{"compound": "Ba₂ZnS₃", "space_group": "Pnma, No. 62", "method": "r2SCAN meta-GGA", "ΔHf [eV per atom]": -2.0}